{"formula": "F4Rb2V", "sg": "I4/mmm", "case": "v_{Rb} (q = 0), supercell size: 28 atoms", "xc": "DFT (r2SCAN)", "calculated max. energy gap near EF [eV]": 2.280, "calculated energy separation between the highest filled and lowest empty states [eV]": 0.000}